* M-phase (P21/c) HfO2 (001) film with 7 layers of metal ions and vacuum on both sides, without adsorbed species: HSE06 on r²SCAN+rVV10 geometries (remark: not checked against measurements; the k-mesh can miss a band edge) electron affinity (from the bulk band edge, mean of both faces) 2.83 eV
* M-phase (P21/c) ZrO2 (111) film with 5 layers of metal ions and vacuum on both sides, without adsorbed species: r²SCAN+rVV10 (remark: not checked against measurements; the k-mesh can miss a band edge) electron affinity (from the bulk band edge, mean of both faces) 3.06 eV
* free-standing (101) slab of tetragonal (P42/nmc) Hf0.5Zr0.5O2 with 6 cation layers, Miller indices referred to a 3.6 × 3.6 × 5.2 Å cell, alternating Hf and Zr planes, 2 H2O adsorbed per 45 Å² cell on each surface: r²SCAN+rVV10 (remark: not checked against measurements; sensitive to the arrangement of H; the k-mesh can miss a band edge) electron affinity (from the bulk band edge, face with the higher vacuum level) 2.35 eV, electron affinity (from the bulk band edge, face with the lower vacuum level) 2.19 eV